DFT results

Crystal  System  Functional  Remark  Result
reaction Ir(Me-amd)(CO)2* → Ir(CO)2* + Me-amd* on Ir(111) precovered with 5.6 CO per nm²  1.61 nm² cell, Me-amd: N,N'-dimethylacetamidinate  harmonic transition-state theory on RPBE//rev-vdW-DF2  a lower path may have been missed; DFT didn't follow the whole path; may be too fast, as any rise to the separated fragments isn't counted; the reactant is unbound in this method, so this means little  log10 of the rate constant of the forward reaction in s⁻¹ at 200 °C -0.1; log10 of the rate constant of the forward reaction in s⁻¹ at 300 °C 2.0; log10 of the rate constant of the forward reaction in s⁻¹ at 400 °C 3.5
reaction Zr(cyclo[C(CH3)CHCCHCH])(MeCp)* → Zr(MeCp)* + cyclo[C(CH3)CHCCHCH]* on Al-terminated D023-ZrAl3(110)  -  harmonic transition-state theory on RPBE//rev-vdW-DF2  an adsorbate's ring lies on the surface, and has nearly left its metal; the saddle has no imaginary mode on a rigid slab; the barrier may be too low, as DFT didn't follow the whole path; DFT didn't follow the whole path  log10 of the rate constant of the forward reaction in s⁻¹ at 200 °C 3.8; log10 of the rate constant of the forward reaction in s⁻¹ at 300 °C 5.5; log10 of the rate constant of the forward reaction in s⁻¹ at 400 °C 6.6
MoCl4* + H* → MoCl3* + HCl* over the Mo/Si-terminated (110) face of tetragonal MoSi2  -  harmonic transition-state theory on rev-vdW-DF2  this method missed its lab check on barriers; the path's real top is probably higher; only an estimate, as no saddle converged  log10 of the forward rate constant in site⁻¹ s⁻¹ at 200 °C and unit coverages -5.3; log10 of the forward rate constant in site⁻¹ s⁻¹ at 300 °C and unit coverages -1.7; log10 of the forward rate constant in site⁻¹ s⁻¹ at 400 °C and unit coverages 0.7; log10 of the reverse reaction rate per site in s⁻¹ at unit coverages and 300 °C 11.1
HCOOH* → COOH* + H* on Mo(110) precovered with 2.7 CH2CHCH2/nm²  supercell area of 1.12 nm²  harmonic transition-state theory on RPBE//rev-vdW-DF2  the barrier may be far too high, as the path may not begin at the reactant's lowest pose  log10 of the rate constant of the forward reaction in s⁻¹ at 200 °C 11.7; log10 of the rate constant of the forward reaction in s⁻¹ at 300 °C 12.0; log10 of the rate constant of the forward reaction in s⁻¹ at 400 °C 12.3
surface reaction CH3N_ads → CH3_ads + N_ads on NiSi(010) terminated by both Ni and Si atoms (axis convention b < a < c)  -  harmonic transition-state theory on r²SCAN+rVV10//rev-vdW-DF2  the same calculation in rev-vdW-DF2 missed its lab check on barriers  log10 of the rate constant of the forward reaction in s⁻¹ at 200 °C -5.3; log10 of the rate constant of the forward reaction in s⁻¹ at 300 °C -2.1; log10 of the rate constant of the forward reaction in s⁻¹ at 400 °C 0.2; log10 of the reverse reaction rate per site in s⁻¹ at unit coverages and 300 °C -7.8
adsorbed CH3CHCH2 → adsorbed CH3CHCH + adsorbed H on η2-CuAl(001) with Al/Cu termination, lattice axes labelled so that b < c < a  -  harmonic transition-state theory on rev-vdW-DF2  this method missed its lab check on barriers  log10 of the rate constant of the forward reaction in s⁻¹ at 200 °C 1.5; log10 of the rate constant of the forward reaction in s⁻¹ at 300 °C 3.6; log10 of the rate constant of the forward reaction in s⁻¹ at 400 °C 5.1; log10 of the reverse reaction rate per site in s⁻¹ at unit coverages and 300 °C 8.1; log10 γ at 300 °C, γ = reaction probability per gas-surface collision -3.2
reaction Al(C2H5)3* → Al(C2H5)2* + C2H5* on Al-terminated RuAl(100) precovered with 1.9 dmbd per nm²  1.61 nm² cell, dmbd: 2,3-dimethylbutadiene  harmonic transition-state theory on r²SCAN+rVV10//rev-vdW-DF2  the same calculation in rev-vdW-DF2 missed its lab check on clean surfaces' barriers; the layer rearranges into a higher form than its reference, and a lower one may exist; may be too fast, as any rise to the separated fragments isn't counted  log10 of the rate constant of the forward reaction in s⁻¹ at 200 °C -3.9; log10 of the rate constant of the forward reaction in s⁻¹ at 300 °C -0.8; log10 of the rate constant of the forward reaction in s⁻¹ at 400 °C 1.4; log10(reaction probability per collision from the gas) at 300 °C, site blocking by the layer ignored -11.7
bond scission of adsorbed Al(C2H5)3Cl that gives Al(C2H5)2Cl* and C2H5* on the Al-terminated (100) surface of NiAl  -  harmonic transition-state theory on rev-vdW-DF2  this method missed its lab check on barriers  log10 of the rate constant of the forward reaction in s⁻¹ at 200 °C 9.3; log10 of the rate constant of the forward reaction in s⁻¹ at 300 °C 9.9; log10 of the rate constant of the forward reaction in s⁻¹ at 400 °C 10.3; log10 of the reverse reaction rate per site in s⁻¹ at unit coverages and 300 °C 1.5